{"formula": "zinc-blende tin carbide", "sg": "F4̄3m, #216", "xc": "DFT (PBEsol)", "density [g/cm³]": 6.805, "mean distance to the nearest neighbour [Å]": 2.180, "lattice constant a [Å]": 5.034, "shortest distance from Sn to another atom [Å]": 2.180}